Computed values

compound	case	method	remark	energy of the transition state relative to the neutral dangling bond alone and HF in the gas [eV]
a Si dangling bond (backed by three Si) near the interface of HfSiO4 on Si(001)	0.6 Å into the Si from interface 1, the upper (001) face of Si against HfSiO4, total charge 0, reaction: Si• + HF → Si-F + H	HISS	one path at one site in one model; the released atom ends up bonded, not free; more than one step, with one saddle converged; not checked against measurements	0.95
a Si dangling bond (backed by two Si and one O) near the interface of HfO2 on Si(001)	0.4 Å into the Si from interface 1, the upper (001) face of Si against HfO2, total charge 0, reaction: Si• + HF → Si-F + H	LC-ωPBE	one path at one site in one model; the released atom ends up bonded, not free; an end point may not be fully relaxed; more than one step, with one saddle converged; not checked against measurements	0.35